DFT results

Formula & Symmetry & System & Method & Remark & Result \\
\hline
gas-phase reaction Ta(NMe2)5 + H2S → Ta(NMe2)4(SH) + HNMe2 & - & - & r²SCAN-D4//PBE0-D3(BJ) & not checked against measurements & reaction enthalpy at 298 K -43.4 kJ/mol \\
α-cristobalite SiO2(101) with 2.4 OSiMe3 and 2.4 OH per nm² & - & C atom (in a molecule with no bond to the surface; bonded to 2 O and C) of intact adsorbed acetic acid, coverage 0.61 per nm² & PBEsol ΔSCF on r²SCAN+rVV10 geometries & not checked against measurements; one of several forms of this termination; at best metastable, as a reacted form is lower; less sure, as electrons probably drifted into a level that the hole pulls down & core-level C 1s binding-energy shift (relative to C bonded to 2 O and C in gaseous AcOH) -1.10 eV \\
Ir(111), with a quarter layer of O in fcc hollows (2×2) & - & C atom (in CH3; bonded to 3 H, and to O of the surface) of reacted AlMe2Cl (split into CH3AlCl (on Ir and O) and CH3 (on O)), coverage 0.98 per nm² & r²SCAN+rVV10 & other products may be lower & shortest bond length C-H 1.09 Å; longest bond length C-H 1.10 Å; bond length C-O (to the surface) 1.43 Å; height above the adsorbate-free surface's top heavy atom 1.7 Å \\
wz-AlN with a cation-site Fe concentration of 4.17% & - & zero pressure, one Al$_{46}$Fe$_{2}$N$_{48}$ SQS, single-domain state & DFT-LDA & the same calculation in r2SCAN+rVV10 missed its lab check & piezoelectric constant d33 6.0 pm/V; piezoelectric constant d31 -2.5 pm/V; piezoelectric constant d15 -3.1 pm/V; piezoelectric constant d33,f of a clamped film (along c) 4.41 pm/V \\
surface reaction SiH$_{2}$N(CH$_{3}$)$_{2}$_ads → N(CH$_{3}$)$_{2}$_ads + SiH$_{2}$_ads on NiSi$_{2}$(111), Si termination & - & - & rev-vdW-DF2 & this method missed its lab check & activation barrier from the adsorbed reactant 0.31 eV \\
Cu interstitial in a-TiSi$_{2}$O$_{6}$ & - & net charge +1, Fermi energy at midgap, cell average over ground-state sites & r2SCAN meta-GGA & not checked against measurements; a learned potential made the glass & solution energy (against bulk Cu) 0.24 eV; solution energy (against a free Cu atom) -3.66 eV \\
SiH(NMe2)3 adsorbed on bare Cu2O(111) & - & molecular adsorption, coverage 0.81 nm⁻² & ωB97M-V//r²SCAN+rVV10 & not checked against measurements; at best metastable, as a reacted form is lower in r2SCAN+rVV10 & adsorption energy (negative if bound) -1.84 eV \\
Cu$_{3}$Sn & P6$_{3}$/mmc, hexagonal & (11-20) surface orientation, [0001] transport direction, no grain boundaries, purely diffuse surface scattering & r²SCAN + a Boltzmann size-effect model & not checked against measurements; its bulk resistivity comes from a calculation that missed its lab check & thin-film resistivity at 295 K (5 nm thick) 14.1 μΩ cm; thin-film resistivity at 295 K (10 nm thick) 10.4 μΩ cm; thin-film resistivity at 295 K (20 nm thick) 8.35 μΩ cm \\
bare amorphous InGaZnO4 & - & C atom (bonded to 3 H and C) of intact adsorbed EtSH, coverage 0.86 per nm² & PBEsol ΔSCF on r²SCAN+rVV10 geometries & not checked against measurements; one small patch, and a learned potential made the glass; at best metastable, as a reacted form is lower & core-level C 1s binding-energy shift (relative to C bonded to 3 H and C in gaseous EtSH) -0.45 eV \\
the gas-phase dissociative electron attachment e⁻ + C2H3 → CH2C⁻ + H & - & parent molecule: vinyl radical & PBE0-D3(BJ)//ωB97X-D3(BJ) & not checked against measurements & thermochemical threshold energy at 0 K 2.88 eV \\
pseudomorphic Nb on single-layer MoS$_{2}$ & - & - & rev-vdW-DF2 & the same calculation in r2SCAN+rVV10 missed its lab check on wetting; the program warned about an electronic state & binding energy per atom of the first monolayer against free atoms (positive if bound) 5.74 eV \\
β-Ga$_{2}$O$_{3}$(001) slab in vacuum (6 cation layers, bulk space group C2/m) & - & bare slab, lateral cell dimensions optimized, areas based on the original cut, indices in the 12.2 × 3.0 × 5.8 Å basis & r²SCAN+rVV10 & not checked against measurements & spacing between cation layers 1 and 2 (counted from the surface, mean of both faces) 2.794 Å; spacing between cation layers 2 and 3 (counted from the surface, mean of both faces) 2.989 Å; spacing between cation layers 3 and 4 (counted from the surface, mean of both faces) 2.741 Å \\
first transition state in the aqueous cleavage of the Sn-N bond of Sn(OH)3-NHSn(OH)3 (a cluster model of the oxidised surface of a nitride of Sn) by HF with H3O⁺ & - & 3 further explicit waters, etchant at 1 mol/L, its parts already together, a path on which the metal first binds the new group; at this point: Sn-F forms & ωB97M-V/SMD//B3LYP-D4 & - & Sn-N Wiberg bond order (bond to the leaving group) 0.59; intrinsic atomic orbital charge on the central Sn 1.97 e; intrinsic atomic orbital charge on the leaving N -0.94 e; Sn-F Wiberg bond order (forming bond) 0.10 \\
bcc Ta Σ3[1-10](22-1)/(001) ATGB & - & - & r2SCAN meta-GGA & not checked against measurements & work of separation 4.63 J/m² \\
AlH3(N(CH3)3) adsorbed on Al-terminated RuAl(100) precovered with 2.5 acac per nm² & - & 1.61 nm² cell, acac: acetylacetonate & RPBE//rev-vdW-DF2 & the same calculation in rev-vdW-DF2 missed its lab check on clean surfaces; the clean surface's cell may differ in width & change in adsorption energy from the clean surface (positive if weaker) 1.61 eV \\
gaseous 1,3,5-C6H3F3 & - & name: 1,3,5-trifluorobenzene & ωB97X-D3(BJ) & - & Hirshfeld charge on each F atom -0.06 e; Hirshfeld charge on each C atom that bears no H 0.07 e; Hirshfeld charge on each CH group -0.01 e \\